With r2SCAN+rVV10, we obtain for the originally bare (1-102) face of alpha-Al2O3 with 1.6 oxygen atoms removed per square nanometer and 2 Br put in place of each (lateral cell area of 1.22 nm²) (remark: a rebuilt layer, which a real surface needn't reach) a number of severed backbonds in the slab cell of 3.

Calculations on the Al_Si-Al_Si complex in 4H-SiC (hexagonal–hexagonal Si site pair, spin magnetic moment per defect of 1 μB at charge -1 and 0 μB at charge -2) with DFT (r2SCAN) (remark: the pair isn't bound at some charges; such barriers missed their lab check, and real ones can be far lower) yield a classical barrier for electron capture at charge state -1 (configuration-coordinate diagram) of 2.11 eV and a Marcus barrier height for hole trapping at the defect with charge -2 of 0.20 eV.

With HSE06 + transition-state theory with r2SCAN prefactors, we obtain for H interstitial in amorphous Ga-Zn-O (Ga:Zn = 1:2) (156-atom model no. 6) (remark: a learned potential made the glass; the activation energy is too high, to judge by measurements) an activation energy for defect diffusion (charge +1, 100–400 °C) of 1.03 eV and a log10 D0 (cm²/s), q = +1, 100–400 °C of -1.4.

With r2SCAN+rVV10, we obtain for the removal of one surface atom as Zr(g) on clean ZrN(100) surface after uptake of 19.1 Cl atoms/nm² (lateral cell area of 0.84 nm²) (remark: not checked against measurements; a rebuilt layer, which a real surface needn't reach; an upper bound; its electronic state is in doubt; the slab may be too thin) a ΔE_removal at the most favorable site found, with any ligands drawn from the surface of 11.88 eV.

Calculations on AlN (space group P63mc) with 1.39% Se occupancy of the N sites (6.7×10²⁰ Se atoms per cm³) (neutral dopants in periodic images, cell of undoped host at r2SCAN, Cs, no SOC) with TASK on r2SCAN geometries (remark: not checked against measurements) yield a host-core-aligned shift of the valence band maximum (VBM) with doping of 0.019 eV, a spectral weight retained by the valence band edge of 77 %, a VBM weight on Se of 7.3 %, a valence band edge spin splitting (minority minus majority) of 0.012 eV, a ΔEC on doping (host-core aligned) of 0.002 eV and a conduction-band-edge spectral weight after doping of 86 %.

Calculations on an O atom (bonded to 1 In, 1 Ga and 1 Zn; 3.21 Å from the defect) at interstitial H (charge -1; as a hydroxyl; nearest metals In at 2.3 Å, Zn at 2.3 Å, Zn at 2.6 Å, In at 2.7 Å and In at 2.8 Å) in amorphous In-Ga-Zn oxide (In:Ga:Zn = 3:1:1) with DFT (r2SCAN) (remark: such values missed their lab check; a learned potential made the glass; it may ionize in a larger cell; metals trap two of the electrons, and in HSE06 such forms are almost never as stable as charge +1) yield a nuclear quadrupole coupling constant C_Q of ¹⁷O of 4.97 MHz and an asymmetry parameter of the nuclear quadrupole interaction of 0.79.

With r2SCAN+rVV10, we obtain for an Al atom (in C2H5Al; bonded to C, and to 3 O of the surface) of the adsorbed product of the step O-H* + O-AlEt2* → (O)2AlEt* + C2H6 (earlier: AlEt3 monomer binds at O-H and loses Et as C2H6) on amorphous InGaZnO4 bearing 6.9 OH groups per square nanometer (surface coverage 0.86 nm⁻²) (remark: one small patch, and a learned potential made the glass; the surface is metastable, as it has a lower form; the product may have lower forms) a bond distance R(Al–C) of 1.97 Å, a shortest Al–O bond length to the surface of 1.78 Å, a distance from Al to the farthest surface O atom bonded to it of 1.87 Å and a perpendicular height above the outermost heavy atom of the adsorbate-free substrate of -0.4 Å.

Calculations on an Al atom (bonded to 3 N at 1.86 Å; 2.1 Å from the defect's centre; 4.0 Å into the Al0.25Ga0.75N from the interface at the Ga face (0001) of GaN) at an N vacancy (charge +1; 6.1 Å into the Al0.25Ga0.75N from the interface at the Ga face (0001) of GaN) in a stack of Al0.25Ga0.75N coherently grown on (0001)-oriented GaN with r2SCAN ΔSCF on HSE06 geometries (remark: atoms' shifts narrowly missed their lab check; one small model of the interface; the alloy is an ordered stand-in; the frozen core made Al's shifts 12% off in test molecules) yield a ΔEB(Al 2p) relative to the same atom in the defect-free system of 0.79 eV.

Calculations on the reaction HI(g) → I(surface) + 1/2 H2(g) on clean (2×2) adatom-reconstructed Si(111) surface, with rest atoms, after uptake of 2.6 I atoms/nm² (lateral cell area of 1.53 nm²) with r2SCAN+rVV10 (remark: this method missed its lab check on metals; a rebuilt layer, which a real surface needn't reach) yield a ΔEr averaged over coverage from 0 to this value of -2.04 eV.

With r2SCAN+rVV10, we obtain for a free-standing (101) film of 8 cation layers cut from polar orthorhombic (Pca21) ZrO2 (polar axis c, 1×2 cell, with 1 × (O²⁻ added on the positive face and O²⁻ taken off on the negative face) per 74 Å² cell) (remark: not checked against measurements) a vacuum level (VL) offset of the +P face with respect to the −P face of 0.23 eV.

With DFT (r2SCAN), we obtain for SnO2:I (P42/mnm, 3.12% of the O sublattice, [I] = 1.7×10²¹ cm⁻³) (periodic array of neutral dopants, at the undoped r2SCAN lattice, site symmetry m) (remark: the same calculation in HSE06 missed its lab check; the host is distorted throughout the cell; another form is close in energy, and other methods may prefer it) a relative SOC correction to m_opt for the undoped host with rigid bands at the same electron concentration n of 0.0 %.

Calculations on a C atom (bonded to H, 2 C and Co; one of 5 alike) of intact adsorbed CoCp(CO)2 on uncovered (0001) face of cobalt (surface coverage 1.19 nm⁻²) with RPBE ΔSCF on r2SCAN+rVV10 geometries (remark: not checked against measurements) yield a core-level C 1s binding-energy shift (relative to C bonded to H, 2 C and Co in gaseous CoCp(CO)2, after adding the adsorbate-free surface's work function) of -1.58 eV.